Calculated properties

With r²SCAN, we obtain for Pd6Se in No. 123 (face: (0 0 1)) an E_surf of the energetically most favourable (001) termination of 0.27 J/m² and a work function of the most stable (001) termination of 4.80 eV.

With r2SCAN+rVV10, we obtain for Ba2H2Te in No. 139 (face: (0 0 1)) an E_surf of the energetically most favourable (001) termination of 0.66 J/m².

With r²SCAN, we obtain for Ac3Al3Lu2O12 in No. 230 (face: (0 0 1)) an E_surf of the energetically most favourable (001) termination of 1.22 J/m².

With r²SCAN, we obtain for copper cadmium germanium sulfide (Cu2CdGeS4) in No. 121 (face: (0 0 1)) an E_surf of the energetically most favourable (001) termination of 0.38 J/m².

With r²SCAN, we obtain for pyrochlore-type scandium disilicate an E_surf of the energetically most favourable (001) termination of 1.79 J/m².